Calculated properties

AlIn2Ga5As7Sb (#6)
functional: vdW-DF
remark: doubtful: it includes the strain energy of another functional's geometry
energy of mixing from In3Ga5As7Sb and Al3Ga5As7Sb in the Pm structure: 8.369 meV/atom

Al2InGa5As7Sb (#6)
functional: vdW-DF
remark: doubtful: it includes the strain energy of another functional's geometry
energy of mixing from In3Ga5As7Sb and Al3Ga5As7Sb in the Pm structure: 6.607 meV/atom